Computed values

When an O atom (bonded to 2 In and 2 Zn; 3.53 Å from the defect) at an O vacancy holding one H (charge +1; as H on metal; the missing O was bonded to 1 In, 1 Ga and 1 Zn; nearest metals In at 2.1 Å, Zn at 2.4 Å, Ga at 3.3 Å, In at 3.5 Å and Zn at 3.7 Å) in amorphous InGaZnO4 of low density (5.24 g/cm³) is calculated with HSE06 on r2SCAN geometries (remark: such values missed their lab check; a learned potential made the glass; includes a lasting rearrangement of the glass), the ¹⁷O quadrupole coupling C_Q (eQV_zz/h) is -1.89 MHz.